Simulation summary

* TiN(111) surface with 1 ML of F at the lattice positions of the next N layer, (dimethylamino)trimethylsilane adsorbed, surface cell area 0.93 nm²: r²SCAN+rVV10 d(H_ads–F_surf), shortest 2.50 Å, Bader charge of the adsorbate 0.04 e